DFT results

Within DD-RSH-CAM with spin-orbit coupling, aluminum bismuth antimonide (Al₅BiSb₄) (space group R3m) is found to have a calculated excess of the smallest direct bandgap over the fundamental bandgap at the DD-RSH-CAM level of 0.28 eV. K₂(NO₃)(N₃) (space group Pmc2₁) was studied in DD-RSH-CAM, where its calculated excess of the smallest direct bandgap over the fundamental bandgap at the DD-RSH-CAM level equals 0.15 eV. lithium magnesium selenide (Li₂MgSe₂) (space group R3m) was studied in DD-RSH-CAM with spin-orbit coupling, where its calculated excess of the smallest direct bandgap over the fundamental bandgap at the DD-RSH-CAM level equals 0.00 eV. Within DD-RSH-CAM with spin-orbit coupling, Ac2Ge2O7 (space group P21/c) is found to have a calculated excess of the smallest direct bandgap over the fundamental bandgap at the DD-RSH-CAM level of 0.03 eV. Within DD-RSH-CAM with spin-orbit coupling, gamma-NaAsSe2 (space group Pc) is found to have a calculated excess of the smallest direct bandgap over the fundamental bandgap at the DD-RSH-CAM level of 0.00 eV. Within DD-RSH-CAM with spin-orbit coupling, K2HgSnTe4 (space group I-4) is found to have a calculated excess of the smallest direct bandgap over the fundamental bandgap at the DD-RSH-CAM level of 0.01 eV. Within DD-RSH-CAM, aluminum nitride (AlN) (space group Pbam) is found to have a calculated excess of the smallest direct bandgap over the fundamental bandgap at the DD-RSH-CAM level of 0.00 eV. LiVO3 (space group P21/c) was studied in DD-RSH-CAM, where its calculated excess of the smallest direct bandgap over the fundamental bandgap at the DD-RSH-CAM level equals 0.00 eV.